{"compound": "surface reaction TiH(NH2)Cl_ads → TiHCl_ads + NH2_ads at the N/Ti-terminated (100) surface of TiN", "method": "RPBE//rev-vdW-DF2", "activation barrier from the adsorbed reactant [eV]": 1.56}